DFT results

tetragonal Ba5In4Bi5 (P4nc, No. 104) was studied in r2SCAN+rVV10, where its energy of formation equals -0.85 eV per atom. rhombohedral CaSiF6 (R-3, No. 148) was studied in r2SCAN+rVV10, where its energy of formation equals -3.81 eV per atom. In experiments on CaSiF6 (tetragonal), the formation enthalpy is -2824 kJ/mol (298.15 K). Within r2SCAN+rVV10, Cu2ZrBr6 (C2/m) is found to have an energy of formation of -1.00 eV per atom. Within r2SCAN, tetragonal SrBePF (P4/nmm, No. 129) is found to have an energy of formation of -2.13 eV per atom.